Compound & Case & Method & Remark & Bond dissociation energy at 0 K [eV] \\
\hline
reaction SiF$_{2}$ClI(g) → SiF$_{2}$Cl(g) + I(g) & - & CCSD(T)//ωB97X-D3(BJ) & not checked against measurements & 3.27 \\
gas-phase dissociation Zr(OMe)4(OH2) → Zr(OMe)4 + H2O & - & B2GP-PLYP-D3(BJ)//ωB97X-D3(BJ) & not checked against measurements & 0.37 \\
gas-phase dissociation GeMe(OMe) → GeMe + OCH3 & - & B2GP-PLYP-D3(BJ)//ωB97X-D3(BJ) & not checked against measurements & 3.92 \\
gas-phase dissociation GaMe(OSiH3) → Ga(OSiH3) + CH3 & - & CCSD(T)//ωB97X-D3(BJ) & not checked against measurements & 0.75 \\
reaction ZrCl$_{3}$(NH$_{2}$)(g) → ZrCl$_{2}$(NH$_{2}$)(g) + Cl(g) & - & B2GP-PLYP-D3(BJ)//ωB97X-D3(BJ) & not checked against measurements & 5.00 \\
reaction CHI(g) → CH(g) + I(g) & - & B2GP-PLYP-D3(BJ)//ωB97X-D3(BJ) & not checked against measurements; a ground state's spin is unsure & 2.61 \\
gas-phase dissociation SnMeBr2 → SnBr2 + CH3 & - & B2GP-PLYP-D3(BJ)//ωB97X-D3(BJ) & not checked against measurements & 0.91 \\
the gas-phase dissociation BMe(OH)2 → B(OH)2 + CH3 & - & ωB97M-V//ωB97X-D3(BJ) & not checked against measurements & 4.56 \\
reaction TiCl$_{2}$(NH$_{3}$)(g) → TiCl(NH$_{3}$)(g) + Cl(g) & - & B2GP-PLYP-D3(BJ)//ωB97X-D3(BJ) & not checked against measurements; a ground state's spin is unsure & 5.21 \\
gas-phase dissociation PdCpF → PdF + Cp & - & r²SCAN-D4//ωB97X-D3(BJ) & not checked against measurements; a ground state's spin is unsure & 2.62 \\
reaction FeBr(CO)$_{3}$(g) → Fe(CO)$_{3}$(g) + Br(g) & - & B2GP-PLYP-D3(BJ)//ωB97X-D3(BJ) & not checked against measurements; a ground state's spin is unsure; spin-contaminated & 3.09 \\
the gas-phase dissociation GeMe2I → GeMeI + CH3 & - & r²SCAN-D4//ωB97X-D3(BJ) & not checked against measurements & 1.73 \\
reaction GeH$_{3}$(CF$_{3}$)(g) → GeH$_{2}$(CF$_{3}$)(g) + H(g) & - & CCSD(T)//ωB97X-D3(BJ) & not checked against measurements & 3.66 \\
reaction SiHClBr$_{2}$(g) → SiHBr$_{2}$(g) + Cl(g) & - & B2GP-PLYP-D3(BJ)//ωB97X-D3(BJ) & not checked against measurements & 4.54 \\
gas-phase dissociation HfCp(NMe2)2 → HfCp(NMe2) + NMe2 & - & PBE0-D3(BJ)//ωB97X-D3(BJ) & not checked against measurements & 3.90 \\
the gas-phase dissociation SiH3(NH2) → SiH2(NH2) + H & - & CCSD(T)//ωB97X-D3(BJ) & not checked against measurements & 3.86 \\
gas-phase dissociation ZrCpCl3 → ZrCl3 + Cp & - & r²SCAN-D4//ωB97X-D3(BJ) & not checked against measurements & 4.04 \\
bond scission in a free HfCl(NH$_{2}$)$_{2}$ molecule to form HfCl(NH$_{2}$) and NH$_{2}$ & - & ωB97M-V//ωB97X-D3(BJ) & not checked against measurements; the spin-orbit correction may lower a closed shell slightly too much & 4.36 \\
gas-phase dissociation tBuCHO → (CH3)2CCHO + CH3 & parent molecule: 2,2-dimethylpropanal & PBE0-D3(BJ)//ωB97X-D3(BJ) & not checked against measurements & 2.96 \\
the gas-phase dissociation InMeEt → InEt + CH3 & - & r²SCAN-D4//ωB97X-D3(BJ) & not checked against measurements & 1.14 \\
gas-phase dissociation Zr(NH2)(NMe2) → Zr(NH2) + NMe2 & - & r²SCAN-D4//ωB97X-D3(BJ) & not checked against measurements; a ground state's spin is unsure & 3.78 \\
gas-phase dissociation PH2(OMe) → PH2 + OCH3 & - & r²SCAN-D4//ωB97X-D3(BJ) & not checked against measurements & 3.05 \\
gas-phase dissociation GeMe2(SiH3) → GeMe2 + SiH3 & - & r²SCAN-D4//ωB97X-D3(BJ) & not checked against measurements; a structure keeps a stray imaginary mode & 1.99 \\
reaction AlF$_{2}$(NH$_{2}$)(g) → AlF(NH$_{2}$)(g) + F(g) & - & ωB97M-V//ωB97X-D3(BJ) & not checked against measurements & 6.82 \\